Crystal & Space group & Functional & Electron mass within layers [m_e] & Electron density of states mass [m_e] & Effective density of conduction states at 300 K [per cm³] & Distance to the next conduction band [eV] & Hole mass [m_e] & Hole mass within layers [m_e] \\
\hline
Zn$_{2}$I$_{3}$Br & Pmm2 & r²SCAN+rVV10 & 0.27 & 0.28 & 3.7e+18 & 0.99 & 1.1 & 0.77 \\